DFT results

SrCa2La [P4/mmm] was studied in DFT-PBE (remark: doubtful: it includes the strain energy of another functional's geometry), where its mixing enthalpy with respect to Pm-3m SrCa and Pm-3m CaLa equals 27.10 meV atom⁻¹.